Within DFT-r2SCAN, Sr2CuZn2P3 (P63/mmc) is found to have a mean Bader effective charge Q_B of Sr of 1.42 e, a mean Bader effective charge Q_B of Cu of -0.06 e, a mean Bader effective charge Q_B of Zn of 0.63 e and a mean Bader effective charge Q_B of P of -1.35 e. ScNb₂Ga₄ (I4/mmm) was studied in DFT-r2SCAN, where its mean Bader effective charge Q_B of Sc equals 1.53 e, its mean Bader effective charge Q_B of Nb equals 0.61 e and its mean Bader effective charge Q_B of Ga equals -0.69 e.